Computed values

compound	symmetry	functional	DD-r2SCANH minimum direct gap minus fundamental gap [eV]
TlCuThSe3	Cmcm	DD-r²SCANH with spin-orbit coupling	0.13